Q: What does HSE06 ΔSCF on r²SCAN+rVV10 geometries give for a surface Hf atom (bonded to 6 O, and to F of the adsorbate; 0.9 Å below the adsorbate-free surface's top heavy atom; one of 2 alike) beside reacted F2 (split into 2 × F (on Hf)) on hydroxyl-covered monoclinic HfO2(001) with a bridging OH density of 7.6 × 10¹⁴ cm⁻² (θ = 0.95 nm⁻²) (remark: its lab check passed, but had no case like this; other products may be lower; less sure for a transition metal in a compound)?
A: The Hf 4f7/2 BE shift from the substrate signal is -0.13 eV.